Calculated properties

At the GGA-PBEsol level, a (11-20) slab of Bi6IrO12 (space group No. 148) shows a surface formation energy of 0.3 J m-2.

At the r2SCAN+rVV10 level, the (101) surface of BiInS2 (space group P21/m) shows a surface formation energy of 0.6 J m-2.